First-principles data

Formula, Symmetry, System, Theory, Remark, Result
VNi5, "Cmmm, #65", +1.5% uniaxial strain along [001], SevenNet-0 (machine-learned potential), -, ΔE vs. the undeformed cell 0.946 meV/atom; applied uniaxial stress (σ > 0 for tension) 1.862 GPa
Cu2Ni3Sn2, "C2/m, #12", +0.75% biaxial strain in the (001) plane, PET-OMat-S (machine-learned potential), -, ΔE vs. the undeformed cell 0.895 meV/atom; mean in-plane stress (negative in compression) 1.171 GPa
Cd2Hg3S2Se3, "Cm, #8", -3.6% biaxial strain in the (100) plane, Stillinger-Weber (force field), -, ΔE vs. the undeformed cell 22.66 meV/atom; mean in-plane stress (negative in compression) -3.827 GPa
CaRhO6Br, "P312, #149", -1.2% biaxial strain in the (0001) plane, DFT (PBEsol), -, ΔE vs. the undeformed cell 3.423 meV/atom; mean in-plane stress (negative in compression) -3.587 GPa
Rh2Pd3, "R-3m, #166", "+1.6% uniaxial strain along [1-100], other dimensions held", PET-OMat-S (machine-learned potential), -, ΔE vs. the undeformed cell 3.273 meV/atom; applied uniaxial stress (σ > 0 for tension) 4.333 GPa
CeRu2CP, "Cmcm, #63", +0.75% biaxial strain in the (001) plane, r2SCAN meta-GGA, -, ΔE vs. the undeformed cell 1.710 meV/atom; mean in-plane stress (negative in compression) 2.531 GPa
Cu3Au-type TiPt3, -, "-3% uniaxial strain along [110], other dimensions held", PBEsol+D3(BJ), -, ΔE vs. the undeformed cell 22.70 meV/atom; applied uniaxial stress (σ > 0 for tension) -17.86 GPa
K2Ga2As3, "P2_1/c, #14", "+2.25% uniaxial strain along [100], other dimensions held", PET-OMAD-S (machine-learned potential), -, ΔE vs. the undeformed cell 2.502 meV/atom; applied uniaxial stress (σ > 0 for tension) 1.343 GPa
LaCuAg3Si2, Amm2, +1.5% biaxial strain in the (001) plane, DFT (PBEsol), doubtful, ΔE vs. the undeformed cell 2.685 meV/atom
FeCoPI, -, "2D sheet, +1% biaxial strain in its plane", DFT-LDA, doubtful, ΔE vs. the undeformed cell 1.948 meV/atom; average in-plane stress (tensile positive) 1.034 N/m
Cu7Ag, "P-6m2, #187", -1.5% biaxial strain in the (10-10) plane, EAM (force field), -, ΔE vs. the undeformed cell 3.355 meV/atom; mean in-plane stress (negative in compression) -2.890 GPa
Hg3S2Se, P63mc, +1% biaxial strain in the (0001) plane, DFT (PBEsol), -, ΔE vs. the undeformed cell 1.429 meV/atom; mean in-plane stress (negative in compression) 0.888 GPa